At the PBE+D3(BJ) level, Nb3MoS3Se2Te3 (space group Pm) shows a ΔE_f of -0.8 eV per atom.